{"compound": "ZnGeO3 (zinc metagermanate)", "space_group": "P-1", "method": "r2SCAN", "density [g/cm³]": 4.527, "mean distance to the nearest neighbour [Å]": 1.802, "lattice constant a [Å]": 5.250, "lattice constant b [Å]": 5.415, "lattice constant c [Å]": 5.806, "mean distance from the Ge site to its 5 nearest neighbours [Å]": 1.848}